DFT (r2SCAN) predicts that BaNiSi (space group Cmce) has an enthalpy of formation of -0.53 eV/atom.
r2SCAN+rVV10 predicts that monoclinic C3H9ClOPdS (space group No. 14) has a Vzz at the O nucleus of 15.3 ×10²¹ V/m², an electric field gradient asymmetry η at the oxygen nucleus of 0.06, an O NQCC (absolute value) of 9.46 MHz, a position of the highest-frequency peak in the oxygen NQR spectrum of 2.83 MHz, a Vzz at the S nucleus of -9.93 ×10²¹ V/m² and an electric field gradient asymmetry η at the sulfur nucleus of 0.52.
DFT (r2SCAN) predicts that In3Si23 (space group Pm-3n) has a mean Bader charge on indium atoms of 0.48 e and a mean Bader charge on silicon atoms of -0.06 e.
DFT (r2SCAN) gives monoclinic CsLuP2O7 (space group No. 14) a shear modulus G of 29.9 GPa, a Young's modulus E of 73.4 GPa, a lateral contraction ratio ν of 0.23, a crystal density of 4.45 g/cc, a modulus of hydrostatic compression of 43.9 GPa and a universal anisotropy index (5G_V/GR + KV/KR − 6) of 0.82.
DFT (r2SCAN) predicts that orthorhombic Hf3ZrNi2 (space group No. 63) has an unscreened plasma frequency of 2.11 eV, a root-mean-square Fermi velocity of 2.09 ×10⁵ m/s, a figure of merit ρ0λ of 25.3 ×10⁻¹⁶ Ω m², a lowest Drude plasma frequency of 1.85 eV, a ħω_p (max) of 2.28 eV and a best-axis ρλ of 23.3 ×10⁻¹⁶ Ω m².
DFT (r2SCAN) predicts that Ni2SnGe (space group Pbcm) has an avg. Bader vol. (Ni) of 13.0 Å³, an avg. Bader vol. (Sn) of 19.2 Å³ and an avg. Bader vol. (Ge) of 15.6 Å³.
DFT (r2SCAN) gives hexagonal RbSr(CO3)F (space group No. 187) a Sr NQCC (absolute value) of 12.3 MHz, a position of the highest-frequency peak in the strontium NQR spectrum of 2.06 MHz, a Vzz at the C nucleus of 3.18 ×10²¹ V/m², an electric field gradient asymmetry η at the carbon nucleus of 0.00, a Vzz at the O nucleus of 11.2 ×10²¹ V/m² and an electric field gradient asymmetry η at the oxygen nucleus of 0.93.
r2SCAN+U gives Zr9VO20 (space group P1) a hole effective mass mh* at 6° from [010] of 36 m0.
r2SCAN+rVV10 predicts that BaAl2(CO3)2(OH)4·3H2O (space group P-1) has a minimum H–O interatomic distance of 0.97 Å, a minimum C–O interatomic distance of 1.27 Å, a minimum Al–O interatomic distance of 1.84 Å and a minimum Ba–O interatomic distance of 2.72 Å.
DFT (r2SCAN) predicts that tetragonal SCOC (space group No. 139) has a bulk elastic modulus of 61 GPa.
DFT (r2SCAN) gives monoclinic Ta2Cr3B4 (space group No. 14) a Vzz at the Ta nucleus of 10.7 ×10²¹ V/m², an electric field gradient asymmetry η at the tantalum nucleus of 0.32, a Ta NQCC (absolute value) of 823 MHz and a position of the highest-frequency peak in the tantalum NQR spectrum of 175 MHz.
DFT (r2SCAN) predicts that Y2AuSi2 (space group P4/mbm) has an average volume per atom of 20.3 Å³ per atom.
r2SCAN+U shifted to the HSE06 gap predicts that orthorhombic LiMnGeO4 (space group No. 74) has a refractive index along the a axis at 589 nm of 2.00, a n (E ∥ b, λ = 589 nm) of 2.08 and a n (E ∥ c, λ = 589 nm) of 1.91.
r2SCAN+U predicts that Ba2CrZrO6 (space group I4/mmm) has a shear modulus G of 107 GPa, a Young's modulus E of 266 GPa, a lateral contraction ratio ν of 0.24, a crystal density of 6.40 g/cc, a modulus of hydrostatic compression of 170 GPa and a universal anisotropy index (5G_V/GR + KV/KR − 6) of 0.01.
r2SCAN+rVV10 gives C10H10O2S2 (space group C2/c) a n(C 2p) per atom summed over filled states of 2.8, a mean energy of the filled carbon 2p states measured from the valence band edge of -4.99 eV, a n(H 1s) per atom summed over filled states of 0.7, a mean energy of the filled hydrogen 1s states measured from the valence band edge of -6.23 eV, a n(O 2p) per atom summed over filled states of 4.3 and a mean energy of the filled oxygen 2p states measured from the valence band edge of -5.01 eV.
DFT (r2SCAN) gives cubic VMn2Ir (space group No. 225) a reflectance at 450 nm of 58 %, a reflectance at 550 nm of 55 %, a reflectance at 633 nm of 54 % and a reflectance at 650 nm of 53 %.
hybrid DFT (HSE06) predicts that triclinic Ni2CrSe4 (space group No. 2) has a calculated band gap of 0.00 eV.
DFT (r2SCAN) predicts that tetragonal TaNi3Pt4 (space group No. 139) has a minimum Ni–Pt interatomic distance of 2.62 Å and a minimum Ta–Pt interatomic distance of 2.69 Å.
DFT (r2SCAN) predicts that monoclinic Ag2Cr2SiS6 (space group No. 12) has a shear modulus G of 18.7 GPa, a Young's modulus E of 49.5 GPa, a lateral contraction ratio ν of 0.32, a crystal density of 4.09 g/cc, a modulus of hydrostatic compression of 27.5 GPa and a universal anisotropy index (5G_V/GR + KV/KR − 6) of 54.
DFT (r2SCAN) gives tetragonal Zr2TiZnC (space group No. 123) a n(C 2p) per atom summed over filled states of 3.4 and an occupied C 2p band centre relative to EF of -3.49 eV.
DFT (r2SCAN) gives monoclinic Sc8RhCu2 (space group No. 12) a second-order elastic constant C11 of 118 GPa, a second-order elastic constant C12 of 53.2 GPa, a second-order elastic constant C13 of 62.6 GPa, a second-order elastic constant C22 of 129 GPa, a second-order elastic constant C23 of 53.4 GPa and a second-order elastic constant C33 of 126 GPa.
r2SCAN+U predicts that Ba2Ti2F11 (space group P3221) has a mean Bader charge on barium atoms of 1.77 e, a mean Bader charge on titanium atoms of 2.40 e and a mean Bader charge on fluorine atoms of -0.76 e.
DFT (r2SCAN) gives La2Ni4AlP3 (space group P-4m2) a free-carrier plasma energy without interband screening of 3.77 eV, a smallest eigenvalue of the unscreened plasma frequency tensor of 3.01 eV, a lowest plasmon energy of 15.93 eV, a solar energy absorption of an opaque layer of 50 %, a visible light transmittance of a 10 nm film of 32 % and a width of the hyperbolic frequency range of 0.00 eV.
r2SCAN+U predicts that rhombohedral Na2Mn(CO3)2 (space group No. 148) has an average volume per atom of 10.9 Å³ per atom.
DFT (r2SCAN) gives monoclinic VRu2Rh8 (space group No. 12) an average volume per atom of 13.6 Å³ per atom.
r2SCAN+U shifted to the HSE06 gap gives PbCrVO5 (space group C2/c) an E_onset (direct absorption, α = 1/μm) of 3.09 eV, a calculated absorption onset relative to the band gap of 0.48 eV, an E_onset (direct absorption, α = 10/μm) of 3.48 eV, an optical absorption coefficient for vertical transitions at a wavelength of 589 nm of 0.00 per μm and an ideal PCE at 0.5 μm absorber thickness (direct transitions only) of 3.1 %.
DFT (r2SCAN) gives Sc2HfRu3 (space group P-3m1) a product of resistivity and electron mean free path along the least favourable axis of 9.90 ×10⁻¹⁶ Ω m².
DFT (r2SCAN) predicts that hexagonal Lu5Ge3O (space group No. 193) has a Vzz at the Ge nucleus of 6.97 ×10²¹ V/m², an electric field gradient asymmetry η at the germanium nucleus of 0.16, a Ge NQCC (absolute value) of 33.0 MHz, a position of the highest-frequency peak in the germanium NQR spectrum of 5.49 MHz, a Vzz at the O nucleus of 0.91 ×10²¹ V/m² and an electric field gradient asymmetry η at the oxygen nucleus of 0.00.
DFT (r2SCAN) gives Ca3LaRh2 (space group C2/m) a CIELAB lightness L* of 75, a CIELAB a* of 3, a colour coordinate b* of 1 and a C*ab of 3.
r2SCAN+rVV10 gives Y(OH)2I (space group P21/m) a minimum O–H interatomic distance of 0.97 Å, a minimum Y–O interatomic distance of 2.31 Å and a minimum H–I interatomic distance of 2.93 Å.
r2SCAN with spin–orbit coupling gives tetragonal La2Ce2O5Se2 (space group No. 139) an energy separation of the spin-split valence bands of 0.00 meV, a linear spin-splitting coefficient for holes of 0.00 eV Å, a SOC-induced conduction-band spin splitting of 0.00 meV and a conduction-band spin-splitting constant α of 0.00 eV Å.
DFT (r2SCAN) predicts that KAg2SbS3 (space group P-1) has a second-order elastic constant C24 of 3.7 GPa, a second-order elastic constant C25 of 1.2 GPa, a second-order elastic constant C26 of 1.1 GPa, a second-order elastic constant C34 of 2.8 GPa, a second-order elastic constant C35 of -4.0 GPa and a second-order elastic constant C36 of -2.1 GPa.